DFT results

compound & system & theory & remark & Gibbs free energy of reaction at 25 °C [kJ/mol] \\
\hline
Cl$_{2}$ + GeH$_{2}$(SiH$_{3}$)$_{2}$ → SiH$_{3}$Cl + GeH$_{2}$Cl(SiH$_{3}$) (in water) & 1 mol dm⁻³ in pure water, undissociated forms, no explicit solvent & r2SCAN-D4/SMD//B3LYP-D4 & checked against only a few measurements & -323.8 \\